Calculated properties

HISS predicts that B_C in 4H-carborundum (on the quasi-cubic site of C, net spin 2 μB at charge +1 and 1 μB at charge 0) (remark: the carrier changes its orbital on the way; such barriers missed their lab check, and real ones can be far lower) has a classical barrier for hole capture at charge state 0 (configuration-coordinate diagram) of 0.02 eV and a Marcus barrier for hole capture in charge state 0 of 0.02 eV.

r²SCAN + Boltzmann transport with a constant mean free path gives KC8 (Fddd) (r2SCAN structure, axes a < b < c) (remark: this method missed its lab check; so anisotropic that a polycrystal's value can lie far from the mean) an apparent carrier conc. n_Hall at 295 K (from magnitude of avg. R_H) of 1.10 ×10²² cm⁻³ and a Hall mobility per nm of mean free path at 295 K of 2.87 cm²/Vs.

r²SCAN ΔSCF on HSE06 geometries predicts that an O atom (bonded to 4 Hf at 2.09 to 2.44 Å; 2.7 Å from the defect's centre; 2.5 Å into the monoclinic HfO2 from the interface) at an O vacancy (charge -2; 1.8 Å into the monoclinic HfO2 from the interface) in a stack of monoclinic HfO2(001) on amorphous SiO2 (remark: atoms' shifts narrowly missed their lab check; one small model of the interface) has a ΔE_B(O 1s) relative to the average inside defect-free monoclinic HfO₂ of -0.58 eV.

RPBE//rev-vdW-DF2 predicts that CO adlayer on the Ru(101̄1) surface (0.93 nm² cell) has an E_ads per adsorbate at 1.1 nm⁻² (average, negative = bound) of -1.63 eV, an E_ads per adsorbate at 4.3 nm⁻² (average, negative = bound) of -1.62 eV, an E_ads per adsorbate at 7.6 nm⁻² (average, negative = bound) of -1.54 eV, an E_ads per adsorbate at 9.7 nm⁻² (average, negative = bound) of -1.48 eV, an E_ads per adsorbate at 11.9 nm⁻² (average, negative = bound) of -1.28 eV and an E_ads per adsorbate at 15.1 nm⁻² (average, negative = bound) of -0.92 eV.

HSE06 on r²SCAN geometries gives a Ga atom (bonded to 4 O; 3.26 Å from the defect) at interstitial H (charge +1; as a hydroxyl; nearest metals Ga at 2.5 Å, In at 2.6 Å, Zn at 2.7 Å, Ga at 2.9 Å and Ga at 3.3 Å) in amorphous 1:3:2 indium-gallium-zinc oxide (remark: such values missed their lab check; a learned potential made the glass) a ⁷¹Ga QCC (C_Q) of 15.7 MHz.

r²SCAN+rVV10 gives adsorbed PH₃ on θ-phase TaN(0001) with every next-layer N site taken by NH (coverage 1.12 per nm², intact) (remark: not checked against measurements; an idealized termination) an electronic adsorption energy ΔE_ads, exothermic negative of -0.22 eV.

scalar-relativistic PBE0 gives an isolated pair of neutral O and Hf atoms (lowest electronic state found, relative to the separate atoms) (remark: not checked against measurements) an interaction energy ΔE_int at 0.5 Å of 843.1 eV, an interaction energy ΔE_int at 0.6 Å of 459.4 eV and an interaction energy ΔE_int at 0.7 Å of 253.8 eV.

r²SCAN+rVV10 predicts that the reaction Zr-O + H2 → Zr-H + H-O of one molecule with one Zr-O bond in a-ZrO₂ (at one 2.12 Å bond picked as typical, with the attacked Zr bonded to 7 O, and the leaving O to 3 Zr at angles of 107° and 108° to the bond, before the molecule comes) (remark: a learned potential made the glass) has a Bader charge on Zr at the site of attack of 2.68 e and an AIM charge on the departing oxygen atom of -1.30 e.

r²SCAN with HSE06 band edges gives substitutional Bi on the Al site in corundum (alumina) a maximum stable charge state, q_max of 2 e and a lowest stable net charge of -2 e.

HSE06 on r²SCAN geometries predicts that a Ga atom (neighbours O at 1.84, 1.85 and 1.89 Å; nearest metal Zn at 3.12 Å; 1.8 Å from the defect) with the most spin in its sphere at an O vacancy (charge +1; the missing O was bonded to 2 In, 1 Ga and 1 Zn; nearest metals Ga at 1.8 Å, Zn at 1.9 Å, In at 2.7 Å, In at 2.8 Å and Zn at 3.3 Å) in amorphous 2:1:2 indium-gallium-zinc oxide (remark: a learned potential made the glass; this form is never the stable one in HSE06) has a s-projected atomic spin population (PAW sphere) of 0.051 electrons, an atomic p spin population (PAW sphere) of 0.067 electrons and a l = 2 spin population in the atom's PAW augmentation sphere of 0.014 electrons.

r²SCAN + Landauer transport predicts that the Σ19 (116)[1-10] symmetric tilt grain boundary in bcc Ta (remark: this method missed its lab check) has an area-specific resistance of 0.669 fΩ m², an average electron reflection coefficient of 54.1 % and a Landauer conductance per unit area of 0.8091 ×10¹⁵ S/m².

harmonic transition-state theory on optB88-vdW//rev-vdW-DF2 gives the reaction MoOI* → MoO* + I* on Mo(110) (remark: the same calculation in rev-vdW-DF2 missed its lab check on barriers) a 200 °C forward rate constant, log10(k/s⁻¹) of 9.3, a 300 °C forward rate constant, log10(k/s⁻¹) of 9.8, a 400 °C forward rate constant, log10(k/s⁻¹) of 10.2 and a log₁₀(k_−1/s⁻¹), reverse step, per site with θ = 1 for each reacting adsorbate, T = 300 °C of 11.7.

TASK gives N on O's site with added F near the interface of amorphous Al2O3 on amorphous InGaZnO4 (6.5 Å into the amorphous InGaZnO4 from interface 1) (remark: one site in one model; a metastable level in HSE06; the glass itself may hold the carrier; includes a wider rearrangement of the stack; an unsure charge correction; its depth differs with its charge; the same calculation in HSE06 missed its lab check) a +4/+3 trap level above the valence band edge of amorphous InGaZnO₄ of 1.51 eV.

r²SCAN predicts that an In atom (bonded to 6 O; 3.54 Å from the defect) at interstitial H (charge +1; as a hydroxyl; nearest metals Zn at 2.4 Å, In at 2.5 Å, In at 2.6 Å, In at 2.7 Å and In at 2.7 Å) in amorphous 4:1:1 indium-gallium-zinc oxide (remark: not checked against measurements; a learned potential made the glass; without the cell's charged background, about 0.2 eV higher per unit of positive charge; with the core hole its sign may differ) has an initial-state In 1s core-level shift (CLS) from the mean In binding energy in the defect-free film of -0.80 eV and an In 1s binding energy shift in the initial-state approximation, relative to the same atom without the defect of 0.00 eV.

DD-r²SCAN predicts that a nearest-neighbor Sb_Si–Se_Si pair in elemental silicon-I (net spin 0 μB at charge +1 and 1 μB at charge 0) (remark: it has rearranged away from the named sites; from an extrapolated curve; such barriers missed their lab check, and real ones can be far lower) has a classical e⁻ capture barrier (CCD curve crossing, q_initial = +1) of 0.13 eV.

ωB97X-D3(BJ) predicts that the reactant complex of the gas-phase ligand exchange Nb((CH3)3CN)(N(CH3)2)3 + Al(CH3)3 → Nb((CH3)3CN)(N(CH3)2)2(CH3) + Al(N(CH3)2)(CH3)2 (singlet) has a r(Nb–N) of the scissile bond of 2.14 Å, a Nb–N Mayer BO (bond cleaved in the reaction) of 0.56, a r(Al–C) of the scissile bond of 1.99 Å, an Al–C Mayer BO (bond cleaved in the reaction) of 1.06, a d(Nb–C) for the bond formed by the reaction of 3.53 Å and a Mayer bond order of the Nb–C bond formed in the reaction of 0.06.

ωB97M-V//PBE0-D3(BJ) gives the gas-phase reaction Hf(NEt2)(OMe)3 → HfH(OMe)3 + EtN=CHMe (remark: not checked against measurements) a ΔH_298K for the reaction of 162.2 kJ/mol, a free energy change ΔG for the reaction at 298 K, 1 bar of 110 kJ/mol, a free energy change ΔG for the reaction at 500 K, 1 bar of 71 kJ/mol and a free energy change ΔG for the reaction at 700 K, 1 bar of 32 kJ/mol.

RPBE on rescaled rev-vdW-DF2 geometries gives Sb_Ir in Ir(111) (site depth 2.2 Å) (remark: the same calculation in rev-vdW-DF2 missed its lab check on pure metals) a substitutional incorporation energy (Sb source: gaseous SbH₃ minus 3/2 H₂, Ir sink: crystalline Ir) of 0.07 eV and an energy of the impurity at this site relative to the same kind of site 4.4 Å deep (negative means more stable here) of -0.25 eV.

PBEsol ΔSCF on r²SCAN+rVV10 geometries gives a C atom (bonded to 2 O and C) of intact adsorbed acetic acid on dehydrated a-SiO₂ surface carrying free OH groups (1.4 per nm²) alongside strained, exposed Si atoms (coverage 0.69 per nm²) (remark: not checked against measurements; one small patch, and a learned potential made the glass; the surface is metastable, as it has a lower form; at best metastable, as a reacted form is lower; less sure, as electrons probably drifted into a level that the hole pulls down) a C 1s BE shift (reference: C attached to C and 2 O in AcOH vapor) of 0.89 eV.

r²SCAN-D4/SMD//B3LYP-D4 with 12 explicit outer waters gives the aqueous equilibrium [Sn(H2O)6]⁴⁺ ⇌ [Sn(OH)(H2O)5]³⁺ + H⁺ (remark: the same calculation in ωB97M-V/SMD missed its lab check; the method's mean absolute error on like measurements is 2.6 log units) a −log K_a at 25 °C of -7.2.

PBEsol on r²SCAN geometries predicts that Ag_C in titanium(IV) carbide (Fm3̄m) (remark: not checked against measurements) has a defect formation energy of dissolved Ag, carbon chemical potential from diamond, Ag from its bulk of 5.09 eV.

HSE gives Se on Ge's site in diamond-cubic Ge (Fd-3m) (net spin 1 μB at charge +1 and 0 μB at charge 0) (remark: such values missed their lab check) an emission linewidth at 0 K for electron capture by the +1 charge state of 0.03 eV and a luminescence band width at 0 K for capture of a hole by the defect with charge 0 of 0.04 eV.

transition-state theory on r²SCAN+rVV10 predicts that the reaction [C4H10O3P]* + Ru(PhEt)(Et-chd) → [C4H10O3P]Ru(PhEt)* + Et-chd (Ru(PhEt)(Et-chd) = (1-ethyl-1,4-cyclohexadiene)(ethylbenzene)ruthenium) at a full inhibitor layer of butylphosphonic acid (bound by BuPO3H2 → PC4H10O3* + ½ H2; 5.6 per nm²), less one molecule per cell, on pristine (100) surface of TiN (1.78 nm² cell, gas at 10 Pa) (remark: not checked against measurements; from a constrained structure, not a true saddle; with estimated vibrations) has a lg of the reactive collision probability at the surface at 250 °C of -56.2.

binary-encounter-Bethe (BEB) theory on Hartree-Fock orbitals with an ωB97M-V threshold gives gaseous FeCpH(CO)2 (name: dicarbonyl(cyclopentadienyl)hydridoiron) (remark: not checked against measurements; Hartree-Fock's electronic state may differ from DFT's) a peak electron-impact total ionization cross section (TICS) of 19.1 Å² and an electron ionization (EI) cross-section peak energy of 86 eV.

GGA-PBEsol gives Ta₃B₂ (P4/mbm) a unit cell dimension a of 6.1544 Å and a lattice constant c of 3.2681 Å. When it is measured, a = 6.184 Å (U3Si2 type).

transition-state theory on rev-vdW-DF2//r²SCAN+rVV10 gives (dimethylamino)trimethylsilane adsorbed on amorphous Si3N4 with 4.3 F and 4.3 NH per nm² (1.16 nm² cell) (remark: not checked against measurements; one patch of a glass that a learned potential made; the slab has a lower form) an Arrhenius activation energy for molecular desorption (250 °C) of 0.59 eV, a base-10 logarithm of the rate constant for desorption of the intact molecule in s⁻¹ at 150 °C of 11.0 and a base-10 logarithm of the rate constant for desorption of the intact molecule in s⁻¹ at 250 °C of 12.4.

a collision-limit estimate on r²SCAN-D4//PBE0-D3(BJ) predicts that the gas-phase reaction Ti(MeCp)(OH)3 → Ti(MeCp)(OH)2 + OH (remark: not checked against measurements) has an upper-limit estimate of log10(k_∞ / s⁻¹) at T = 200 °C of -27.3, an upper-limit estimate of log10(k_∞ / s⁻¹) at T = 300 °C of -19.4 and an upper-limit estimate of log10(k_∞ / s⁻¹) at T = 400 °C of -13.9.

PBEsol + Boltzmann transport with a constant mean free path gives α-lanthanum carbide (r2SCAN structure) (remark: not checked against measurements) an orbital magnetoresistance with the field perpendicular to the current (three-axis average, field × mean free path = 100 T nm) of 0.88 %, an orbital magnetoresistance with the field perpendicular to the current (three-axis average, field × mean free path = 1000 T nm) of 15 %, a longitudinal orbital magnetoresistance Δρ/ρ at Bℓ = 100 T nm, averaged over three axes of 0.15 % and a longitudinal orbital magnetoresistance Δρ/ρ at Bℓ = 1000 T nm, averaged over three axes of 3.1 %.

HSE06 (partly with r²SCAN force constants) + T-matrix and Boltzmann transport gives F on Sb's site in zinc-blende GaSb (F-43m) (neutral, F relaxed off the site, like an interstitial beside a vacancy, 1e20 defects/cm³) (remark: the same calculation in r2SCAN missed its lab check; from a small supercell, whose images affect the defect strongly) a lattice thermal conductivity at 300 K with defect scattering from the mass difference only of 30.2 W/mK and a κ_lat at 300 K with the defect modeled as a pure force-constant perturbation of 12.2 W/mK.

HISS gives V_O containing one H in amorphous In_3Sn_1Zn_2O_x (11 sampled sites that can trap electrons, Fermi level at the conduction band minimum) (remark: a learned potential made the glass; not checked against measurements) a fraction of sites with thermodynamically stable charge state +1 of 100 %.

r²SCAN + Kubo-Greenwood on PBEsol geometries predicts that randomly distributed Hf_Al substitutional defects in Al₃Hf (I4/mmm) (D022 structure, 6.2 per 100 lattice sites, or 8% of the Al sites, atoms at rest, averaged over directions) (remark: not checked against measurements; spin-orbit coupling, which is left out, would probably raise it) has a ρ_res of 138 micro-ohm cm and a concentration-normalised residual resistivity of the defects of 22 μΩ cm per % of sites.

RPBE on rescaled rev-vdW-DF2 geometries predicts that Ni/Si-terminated NiSi(111) with one Ni atom 0.5 Å below the surface replaced by Pd (axes b < a < c) (remark: the same calculation in rev-vdW-DF2 missed its lab check on pure metals) has a ΔE for host + Pd(s) → host with Pd replacing one Ni + Ni(s, ferromagnetic) of -0.20 eV and an energy of the impurity at this site relative to the same kind of site 4.0 Å deep (negative means more stable here) of -0.40 eV.